r2SCAN meta-GGA run on Rb2SnO2 (No. 19), evaluated at temperature T = 300 K finished: lattice thermal conductivity = 0.76 W/(m K), isotopically pure lattice thermal conductivity = 0.77 W/(m K), lattice thermal conductivity in 100 nm grains = 0.67 W/(m K), lattice thermal diffusivity = 0.50 mm²/s, isochoric heat capacity = 1.52 MJ/(m³ K), heat capacity weighted anharmonic linewidth percent of frequency = 5.2
r2SCAN meta-GGA run on KNaNdNbO5 (No. 129), evaluated at temperature T = 300 K finished: lattice thermal conductivity (a) = 3.2 W/(m K), lattice thermal conductivity (b) = 3.2 W/(m K), lattice thermal conductivity (c) = 2.1 W/(m K)
r2SCAN+U+rVV10 run on CoTeO4 (No. 10), evaluated at temperature T = 300 K finished: lattice thermal conductivity (a) = 3.9 W/(m K), lattice thermal conductivity (b) = 30 W/(m K), lattice thermal conductivity (c) = 12 W/(m K)
r2SCAN+rVV10 run on NiIn2Se4 (P1), at 600 K finished: lattice thermal conductivity = 0.98 W/(m K), isotopically pure lattice thermal conductivity = 0.99 W/(m K), lattice thermal conductivity in 100 nm grains = 0.82 W/(m K), lattice thermal diffusivity = 0.63 mm²/s, isochoric heat capacity = 1.57 MJ/(m³ K), heat capacity weighted anharmonic linewidth percent of frequency = 3.8